{"formula": "ZrNiAuAl", "sg": "P6̄m2, no. 187", "xc": "DFT-r2SCAN", "mean Bader basin volume (Zr) [Å³]": 13.8, "mean Bader basin volume (Ni) [Å³]": 17.8, "mean Bader basin volume (Au) [Å³]": 25.6, "mean Bader basin volume (Al) [Å³]": 8.5}